Computed values

| Compound | Symmetry | System | Method | Remark | Result |
|---|---|---|---|---|---|
| monoclinic VRh | P2/m | (001) surface, 19.5 Å thick layer | mBEEF | doubtful: it includes the strain energy of another functional's geometry | surface energy per unit area 2.5 J/m^2 |
| tetragonal CrFe3Ir4 | I4/mmm | - | PBEsol | doubtful | formation energy per atom -0.1 eV atom⁻¹ |
| monoclinic Ag3TeSeS2F | Cm | - | r2SCAN | - | formation energy per atom -0.4 eV atom⁻¹ |
| Cu2In3Ga3P4S4 | I222 | - | HSE06 | - | calculated E_gap 1.5 eV |
| cubic BaZrO3 | Pm-3m | Ca substituting for Ba, 1 in 7 | revTPSS | doubtful: it includes the strain energy of another functional's geometry | energy of substitution 0.8 eV |
| Ca2AgIn | Fm-3m | - | r2SCAN | - | bulk modulus B 40 GPa |
| tetragonal Sr8BiSb5 | I-4 | V_{Sb}[0] (site 2 of 2), supercell size: 28 atoms | HSE06 | - | electronic density of states near the Fermi level (within about 0.4 eV) 0.362 states/eV per atom |
| wurtz-stannite Ag2CdGeS4 | - | W_{Ag}, on 1 of 8 sublattice sites | HSE06 | doubtful: it includes the strain energy of another functional's geometry | energy of substitution 3.6 eV |
| TaNb4Mo5 | P4/mmm | (110) surface, 6.8 Å film | r2SCAN | - | average nearest-neighbor distance ⟨d_NN⟩ 2.744 Å; slab thickness between the outermost nuclei 4.486 Å; minimum distance between any two atoms 2.733 Å |
| HfSnTe4 | Cmc21 | neutral Hf vacancy, 36-atom cell, from the pure elements | r²SCAN+D3(BJ) | - | formation energy E_f 4.3 eV |
| In3NAsSb | Cm | (010) surface, 4.1 Å film | r²SCAN+SOC | - | ionization potential 5.3 eV |
| cubic SrCa3Pt | Pm-3m | Sr_{Ca}[0], supercell size: 40 atoms | PBEsol | - | electronic density of states near the Fermi level (within about 0.4 eV) 0.668 states/eV per atom |
| RuCoNiAl | I-4m2 | (100) surface, 7.2 Å film | PBEsol | - | average nearest-neighbor distance ⟨d_NN⟩ 2.470 Å; slab thickness between the outermost nuclei 5.489 Å; minimum distance between any two atoms 2.410 Å |
| CrRu2 | P63/mmc | (10-10) surface, 7.1 Å film | PBEsol | - | WF 4.4 eV |
| tetragonal ZrNi5Si | P4/mmm | Pt_{Ni} (12-fold site), on 1 of 20 sublattice sites | PBEsol | - | energy of substitution -0.8 eV |
| Au4Cu | I4/mmm | (110) surface, 8.1 Å film | r2SCAN | - | average nearest-neighbor distance ⟨d_NN⟩ 2.728 Å; slab thickness between the outermost nuclei 6.106 Å; minimum distance between any two atoms 2.619 Å |
| triclinic Ti2Ta2C3 | P-1 | Sn_{Ta}, on 1 of 8 sublattice sites | PBEsol | - | electronic density of states near the Fermi level (within about 0.4 eV) 0.341 states/eV per atom |
| ThSi2-type YSi2 | - | - | LDA | - | electronic density of states near the Fermi level (within about 0.4 eV) 0.449 states/eV per atom |
| Ga2NP | Pmc21 | (110) surface, 12.1 Å film | HSE06 | - | EA 3.8 eV |
| tetragonal MoRu3Si2 | P4/mmm | (110) surface, 8.1 Å thick layer | r2SCAN | - | average nearest-neighbor distance ⟨d_NN⟩ 2.478 Å; slab thickness between the outermost nuclei 6.290 Å; minimum distance between any two atoms 2.416 Å |
| Na2NiCrF7 | Imma | - | PBEsol | not the ground state | largest on-site spin moment 2.529 Bohr magnetons |
| tetragonal SrAg2Zn2 | P4/nmm | (100) surface, 6.7 Å thick layer | HISS | - | electronic density of states near the Fermi level (within about 0.2 eV) 0.334 states/eV per atom |
| orthorhombic Sc3Mn2IrSn3 | Amm2 | - | N12 | - | electronic density of states near the Fermi level (within about 0.4 eV) 0.805 states/eV per atom; spin polarisation of the electronic states near the Fermi level -35.36 %; largest on-site spin moment 2.626 Bohr magnetons |
| trigonal MnS2O6F2 | P-3 | Mn_{S}[0], 33 atoms per supercell, pure elements as reference | LDA | doubtful: it includes the strain energy of another functional's geometry | formation energy E_f 0.1 eV |